Computed values

Task: estimate the DFT-PBEsol result for monoclinic Li2TlAlSe2S2 (space group C2).
Answer: calculated direct gap E_g,dir 1.151 eV

Q: What does DFT-HSE06 give for chalcostibite copper antimony disulphide (space group Pnma) (-1.5% strain applied along the [100] axis)?
A: The calculated direct gap E_g,dir is 1.606 eV.
When unstrained CuSbS2 (Pnma) is measured, the smallest direct gap is 1.6 eV (300 K, optical absorption).

Task: estimate the HISS+SOC result for trigonal GaAl3AsP3 (space group P3m1).
Answer: calculated direct gap E_g,dir 2.640 eV

Task: estimate the DFT-HSE06 result for orthorhombic HfSnO4 (space group Cmmm) (5 GPa).
Answer: calculated direct gap E_g,dir 4.349 eV